When orthorhombic Cu2ZnSnTe2Se2 (Fmm2, no. 42) is calculated with r2SCAN+rVV10, the rms vibrational amplitude of Se in the a direction at 298 K is 0.103 angstrom, the square root of the b-axis mean-square displacement of Se at 298 K is 0.109 angstrom and the rms displacement of Se along c at 298 K is 0.104 angstrom.

We ran r2SCAN+rVV10 on monoclinic YInBr6 (C2, no. 5) and found that its rms vibrational amplitude of Br in the a direction at 298 K is 0.164 angstrom, its square root of the b-axis mean-square displacement of Br at 298 K is 0.162 angstrom and its rms displacement of Br along c at 298 K is 0.161 angstrom.

We ran r²SCAN on monoclinic Ba3SrN2F2 (Cm, no. 8) and found that its rms vibrational amplitude of Ba in the a direction at 298 K is 0.100 angstrom, its square root of the b-axis mean-square displacement of Ba at 298 K is 0.104 angstrom, its rms displacement of Ba along c at 298 K is 0.109 angstrom, its rms vibrational amplitude of Sr in the a direction at 298 K is 0.096 angstrom, its square root of the b-axis mean-square displacement of Sr at 298 K is 0.100 angstrom and its rms displacement of Sr along c at 298 K is 0.097 angstrom.

We ran r2SCAN+rVV10 on tetragonal Mg4MnTe4S (I-4, no. 82) and found that its rms displacement of S along c at 298 K is 0.119 angstrom and its square root of the mean-square displacement (MSD) of S along an axis normal to c at 298 K is 0.117 angstrom.